First-principles data

Fe3Co2Ni (P3m1), (11-20) face, 6.1 Å film by HSE06 (remark: not the ground state; doubtful: the cells may be in different spin or electronic states, so their differences needn't come from the stated change) => D(E) averaged from about 0.2 eV below to about 0.2 eV above EF 0.234 states/eV per atom, spin polarization around the Fermi energy -9.58 %
Ti3W4, (0001) film, about 13 Å thick ({111} on the underlying cubic axes), with Re for the outermost W by optB86b-vdW => D(E) averaged from about 0.2 eV below to about 0.2 eV above EF 1.101 states/eV per atom
Mg3Pd2In (P4/mmm) by r2SCAN+SOC => D(E) averaged from about 0.2 eV below to about 0.2 eV above EF 0.309 states/eV per atom
Hf3AuCu2Zn3 (P-62m), (10-10) face, 12.0 Å film by BEEF-vdW => D(E) averaged from about 0.2 eV below to about 0.2 eV above EF 0.921 states/eV per atom
SrCaAg3 (Cmcm), (010) surface, 13.9 Å film by HSE06 => D(E) averaged from about 0.2 eV below to about 0.2 eV above EF 0.473 states/eV per atom
ZrTiGeSi3 (C2), (100) face, 8.7 Å film by WC => D(E) averaged from about 0.2 eV below to about 0.2 eV above EF 0.487 states/eV per atom
Cu4Al3 (R3m), (11-20) face, 5.4 Å film by HISS => D(E) averaged from about 0.2 eV below to about 0.2 eV above EF 0.305 states/eV per atom
CaMgSc2Zn4 (R-3m) by TASK => D(E) averaged from about 0.2 eV below to about 0.2 eV above EF 0.436 states/eV per atom
ZrVSb, (100) film, about 8 Å thick (on the ordered crystal's own axes), with P for the outermost Sb by PBEsol (remark: doubtful) => D(E) averaged from about 0.2 eV below to about 0.2 eV above EF 0.863 states/eV per atom, spin polarization around the Fermi energy 9.50 %, largest single-site spin moment (m_max) 1.613 Bohr magnetons
VFe2Pt2, (001) film, about 8 Å thick ({110} on the underlying tetragonal axes) by mBEEF (remark: doubtful) => D(E) averaged from about 0.2 eV below to about 0.2 eV above EF 0.705 states/eV per atom, spin polarization around the Fermi energy -42.93 %, largest single-site spin moment (m_max) 3.080 Bohr magnetons
NbCuSn (Pnma), (010) surface, 7.8 Å film by HSE06 => D(E) averaged from about 0.2 eV below to about 0.2 eV above EF 0.373 states/eV per atom
RhPd4Ni4 (I4/mmm) by HSE12 => D(E) averaged from about 0.2 eV below to about 0.2 eV above EF 0.380 states/eV per atom, spin polarization around the Fermi energy -53.89 %, largest single-site spin moment (m_max) 1.292 Bohr magnetons
Ti3Cr2N5 (Immm) by PBEsol => D(E) averaged from about 0.2 eV below to about 0.2 eV above EF 0.343 states/eV per atom, spin polarization around the Fermi energy -23.84 %, largest single-site spin moment (m_max) 1.854 Bohr magnetons
TiGa2 (I41/amd), (001) surface, 12.1 Å film by HSE06 => D(E) averaged from about 0.2 eV below to about 0.2 eV above EF 0.290 states/eV per atom
Zr2AuAg (P4/mmm), (110) face, 4.3 Å film by HSE06 => D(E) averaged from about 0.2 eV below to about 0.2 eV above EF 0.820 states/eV per atom
Ru2Si (C2/m), (100) surface, 14.6 Å film by MGGAC => D(E) averaged from about 0.2 eV below to about 0.2 eV above EF 0.696 states/eV per atom
Ru4GeSi3 (P4/mmm) by SG4 => D(E) averaged from about 0.2 eV below to about 0.2 eV above EF 0.164 states/eV per atom
CoPt2Cu (I4/mmm), (100) face, 7.6 Å film by r²SCAN => D(E) averaged from about 0.2 eV below to about 0.2 eV above EF 0.741 states/eV per atom, spin polarization around the Fermi energy -38.26 %, largest single-site spin moment (m_max) 2.328 Bohr magnetons
Sc2Cu2Sn (P4/mbm), (100) face, 7.1 Å film by r²SCAN (remark: doubtful) => D(E) averaged from about 0.2 eV below to about 0.2 eV above EF 0.701 states/eV per atom
MgZn3O4, (100) film, about 11 Å thick, with Cu for the outermost Zn by PBEsol => D(E) averaged from about 0.2 eV below to about 0.2 eV above EF 0.350 states/eV per atom, spin polarization around the Fermi energy -1.81 %, largest single-site spin moment (m_max) 0.079 Bohr magnetons
VSn (I4/mmm) by BEEF-vdW => D(E) averaged from about 0.2 eV below to about 0.2 eV above EF 0.807 states/eV per atom, average electron speed at the Fermi level 2.891 10⁵ m/s
TaNbC2 (I4_1/amd), (101) face, 8.0 Å film by optB88-vdW => D(E) averaged from about 0.2 eV below to about 0.2 eV above EF 0.369 states/eV per atom
Ni2AgIn2, (11-20) film, about 9 Å thick, with Au for the outermost Ag by PBEsol (remark: doubtful) => D(E) averaged from about 0.2 eV below to about 0.2 eV above EF 0.613 states/eV per atom
Y5SbBi4 (Immm), (100) face, 8.8 Å film by PBEsol => D(E) averaged from about 0.2 eV below to about 0.2 eV above EF 0.280 states/eV per atom